Formula, Symmetry, System, Functional, Remark, Result
ZrSiC2, R3m, "C-site As (next to 1 Si), +3.6% biaxial strain in the (0001) plane (indexed on the ordered cell), 1 in 14", DFT (LDA), doubtful: it includes the strain energy of another functional's geometry, substitution energy 1.36 eV
scandium niobate, Pmn2_1, "(100) slab, 5.1-Å-thick slab", DFT (PBE), doubtful: it includes the strain energy of another functional's geometry, surface energy 0.70 J/m2
Ti6InGa, P-6m2, -, DFT (r2SCAN), -, density of states within about 0.4 eV of the Fermi level 0.958 states/eV per atom
GaAlO3, R3c, "(11-20) slab, 4.9-Å-thick slab", HSE06@PBE, -, electron affinity 4.61 eV
Ti2NbN3, I4/mmm, "Ta substituting for Nb, 1 in 5", DFT (PBE), -, density of states within about 0.4 eV of the Fermi level 0.412 states/eV per atom
SnGe2SeTe2, P3m1, "(010) surface, 8.5 Å film", DFT (PBE), -, surface energy 0.22 J/m2
Ta3NbAs4P4, Cm, -, DFT (LDA), doubtful: it includes the strain energy of another functional's geometry, energy of mixing from NbAsP and TaAsP in the Cm structure 3.632 meV/atom
Ti4NiPt3Si4, P-43m, -, DFT (PBE), -, transverse speed of sound in a polycrystal 3.039 km/s; elastic Debye temperature 397.6 K